LaYAl₂O₆ in #155, Cd dopant on an Al site (CdAl), site fraction 1/8 by vdW-DF-cx (remark: doubtful: it includes the strain energy of another functional's geometry) → ΔE_sub 8.3 eV
Pt₂NiCuAl₅ in #156 by MACE-MPA-0 (machine-learned potential) → stiffness matrix element C11 141.6 GPa, stiffness matrix element C12 96.98 GPa, stiffness matrix element C13 92.42 GPa, stiffness matrix element C33 148.8 GPa, stiffness matrix element C44 -14.78 GPa
bcc Ta by GGA-PBE → unit-cell edge length a 3.317 Å; vs expt.: a = 3.298 Å (bcc, 298 K, X-ray diffraction)
LuGaO3 in C2/m, neutral Ga interstitial, 30-atom cell by GGA-PBEsol → max. displacement of host atoms 1.306 Å
ordered WSe₁.₇₅S₀.₂₅ in #160, 2D form, N = 2 layers by PET-OMAD-S+D3(BJ) (machine-learned potential) → cleaving energy 0.9 J/m2
ordered Ga₀.₅In₁.₅O₃ in #146 by SCAN → computed band gap E_g 1.9 eV
Na₂Ag₃Cl₅ in #12, (010) surface, d_slab = 5.9 Å by r²SCAN (remark: doubtful: it includes the strain energy of another functional's geometry) → surface energy 0.4 J/m2
Hf3S4Se2, neutral Se-on-S antisite (site 2 of 4) in a sheet, 27-atom cell by MS2 → EA 5.0 eV
CaSiGe in #160, (112̄0) surface, d_slab = 5.8 Å by GGA-PBEsol → E_vac − E_F 3.6 eV
1T-SnS₂ by r2SCAN+D3(BJ)-ATM → V/N 23 Å³ per atom
PdNiSi₂ in #26, (010) surface, d_slab = 5.9 Å by AM05 → DOS near E_F (about ±0.2 eV) 0.569 states/eV per atom
TiWGa6 in C2/m by GGA-PBE → V/N 16 Å³ per atom
MnZn in Pm-3m by GGA-PBEsol → DOS near E_F (about ±0.4 eV) 0.582 states/eV per atom, spin polarization near E_F -41.41 %, maximum atom-resolved spin moment 2.765 μ_B; vs expt.: Mn0.50Zn0.50 (alloy, β1, CsCl type, Pm-3m): ordered moment = 3.4 μB (for Mn, canted, total Mn moment, neutron diffraction)
rock-salt TiN in #225, (110) surface, d_slab = 8.9 Å by GGA-PBEsol → DOS near E_F (about ±0.2 eV) 0.385 states/eV per atom
NbSSe, 2D form by HSE03 → computed band gap E_g 0.0 eV
Ca₂Sn in #62, (001) surface, d_slab = 19.2 Å by GGA-PBE → surface energy 1.0 J/m2
HfTiSi4 in P2/c by GGA-PBE (remark: without LO-TO splitting) → highest optical phonon frequency at Γ 397 cm⁻¹
Ge2Sb2Se5 in P-3m1, sheet, 1 layer by rev-vdW-DF2 → computed band gap E_g 0.6 eV
Ti₂MnCo in #123, (110) surface, d_slab = 8.4 Å by r²SCAN (remark: doubtful) → E_vac − E_F 4.5 eV
ordered GaTe₀.₅Se₀.₅, 2D form by r²SCAN (remark: doubtful) → valence band maximum below the vacuum level 5.4 eV
Ta2Nb2Mo2C3 in C2/m, (001) surface, 20.9 Å film by GGA-PBE → E_vac − E_F 4.6 eV
ordered Zr₀.₅Ti₀.₅O₂ in #119, (100) surface, d_slab = 7.8 Å by GGA-PBEsol → EA 3.8 eV
SiGe in Imm2 by GGA-PBEsol → unit-cell edge length a 3.922 Å, lattice parameter b 3.924 Å, c-axis lattice parameter 27.62 Å
TaSi2 in Fddd, (001) surface, 10.8 Å film by GGA-PBEsol → DOS near E_F (about ±0.2 eV) 0.645 states/eV per atom